Formula & Space group & Method & Remark & Maximum zone-center phonon frequency (no LO-TO splitting) [cm-1] \\
\hline
La3Ir & Pnma & r2SCAN & without LO-TO splitting & 134 \\
Na2NiH6 & Fm-3m & r2SCAN & without LO-TO splitting & 2012 \\
ErTaO4 & P2/c & r2SCAN & without LO-TO splitting & 820 \\
TaFeO$_4$ & C2/m & r²SCAN+U & without LO-TO splitting & 889 \\
Y$_2$B$_3$C$_2$ & Cmmm & r2SCAN & without LO-TO splitting & 1585 \\
Pb$_2$C$_2$O$_4$Cl$_2$ & C2/m & r2SCAN & without LO-TO splitting & 1649 \\
GdTa7O19 & P-6c2 & r2SCAN & without LO-TO splitting & 991 \\
CrY$_2$O$_6$ & I$\bar{4}$2m & r2SCAN & without LO-TO splitting & 980 \\
chalcopyrite GaInSb$_2$ & - & r²SCAN+rVV10 & without LO-TO splitting & 217 \\
TaTiO$_4$ & P2$_1$/c & r²SCAN+U & without LO-TO splitting & 863 \\
Ruddlesden-Popper Cd$_2$Rb$_3$Cl$_7$ & - & r²SCAN+rVV10 & without LO-TO splitting & 264 \\
CsUO$_{11}$N$_3$ & R$\bar{3}$c & r2SCAN & without LO-TO splitting & 1571 \\
Sm2GeB2O8 & Pbcn & r2SCAN & without LO-TO splitting & 1153 \\
K$_3$SbN$_3$O$_9$F$_3$ & Cmc2$_1$ & r2SCAN & has imaginary modes; without LO-TO splitting & 1471 \\
Fe$_2$TbB$_2$ & I4/mmm & r2SCAN & without LO-TO splitting & 541 \\
Cs2CeI4Br2 & C2/m & r²SCAN+rVV10 & has imaginary modes; without LO-TO splitting & 208 \\